Computed values

amorphous SiO2 capped with amorphous ZrO2, Zr atom (bonded to 7 O at 2.01 to 2.60 Å; 3.0 Å from the defect's centre; 0.8 Å into the amorphous ZrO2 from the interface) at an O vacancy (charge 0; 2.8 Å into the amorphous ZrO2 from the interface) in a stack by r2SCAN ΔSCF on HSE06 geometries (remark: atoms' shifts narrowly missed their lab check; one small model of the interface; includes a wider rearrangement of the stack; atoms move off their sites) => XPS binding-energy shift of Zr 3d from the same atom's defect-free value -1.78 eV
monoclinic Ga2O3, defect pair of carbon on the oxygen site and zirconium on the gallium site, charge -1, on the Ga site with 6 O at 1.94 to 2.08 Å and the O site with 4 Ga at 1.87 to 2.08 Å, atom: Zr with 5 O at 2.02 to 2.30 Å and 1 C at 2.10 Å, part of the defect by PBEsol ΔSCF on r2SCAN geometries (remark: such values missed their lab check, which had only other elements) => Zr 3d XPS chemical shift vs. Zr on the Ga site (q = +1) -1.97 eV